Computed values

- CeCuCl<sub>6</sub> [No. 13]: r2SCAN+U largest atomic moment 0.53 μB, magnetisation 0.00 T, lead of parallel spins over the best other order -28.6 meV per magnetic atom
- BiTa2S7 [P-1]: r2SCAN+rVV10 formation energy -0.84 eV/atom
- (110)-oriented Co<sub>6</sub>RhPd surface [No. 225]: r²SCAN work function 4.55 eV
- FePdAl<sub>2</sub> [No. 225]: r²SCAN shear modulus 81 GPa, Young's modulus 203 GPa
- (109)-oriented NbV<sub>2</sub>Mn<sub>6</sub> surface [No. 139]: r²SCAN work function 4.49 eV
- GeBN<sub>2</sub>Cl [No. 63]: r2SCAN+rVV10 density 2.73 g/cm³, energy above competing phases 253 meV/atom, cohesive energy 4.94 eV/atom
- WMn<sub>2</sub> [No. 194], double counting: fixed, bands: pbesol, kelvin: 600: PBEsol+DMFT at 600 K with a fixed double counting magnetic ions' share of the states at the poorer edge of the gap by DMFT, taken as 0 if there is no gap or a wide band sets it 0.00 %, mean lasting moment of the Mn atoms by DMFT 0.60 μB
- GaHfTaN<sub>4</sub> [No. 76]: r²SCAN magnetic moment 0.00 μB/atom
- GeTaN<sub>3</sub> [No. 9]: r²SCAN density 6.04 g/cm³, cohesive energy 5.75 eV/atom
- Ca4O3 [R-3m]: r²SCAN density 2.94 g/cm³, energy above competing phases 88 meV/atom, cohesive energy 5.08 eV/atom, states at Fermi level 0.18 per eV per atom
- Zn<sub>2</sub>InCrS<sub>5</sub> [No. 156]: r2SCAN+rVV10 formation energy -0.83 eV/atom
- Sc<sub>2</sub>Ni<sub>3</sub>Si [No. 194]: r²SCAN density 5.98 g/cm³, energy above competing phases -37 meV/atom, cohesive energy 5.18 eV/atom, states at Fermi level 0.45 per eV per atom